K<sub>2</sub>SiAsP (space group Ima2, no. 46) was studied in PBEsol+D3, where its average electron effective mass equals 0.70 mₑ.

Within HSE06, K<sub>2</sub>HgSe<sub>2</sub> (space group C2/m, no. 12) is found to have an average electron effective mass of 0.38 mₑ.

Sn<sub>3</sub>PtS<sub>7</sub>Te (space group R3m, no. 160) (+1% axial strain in the [0001] direction) was studied in HLE17 (remark: doubtful), where its average electron effective mass equals 0.60 mₑ.

Within HSE06+D3, TiPt<sub>2</sub>S<sub>6</sub> (space group R-3, no. 148) is found to have an average electron effective mass of 1.35 mₑ.

Na<sub>2</sub>Zn<sub>3</sub>Cd<sub>5</sub>P<sub>2</sub>As<sub>4</sub> (space group Fmm2, no. 42) was studied in r2SCAN, where its average electron effective mass equals 0.07 mₑ.

Within rMS-RPBEl, BaPb2Te3 (space group P-3m1) (-0.5% biaxial strain in the (0001) plane) is found to have an average electron effective mass of 0.20 mₑ.

BaZnBiH (space group P3m1) was studied in PBEsol, where its average electron effective mass equals 0.04 mₑ.

Within r2SCAN, Ba<sub>4</sub>Zr<sub>3</sub>O<sub>10</sub> (space group I4/mmm, no. 139) is found to have an average electron effective mass of 0.54 mₑ.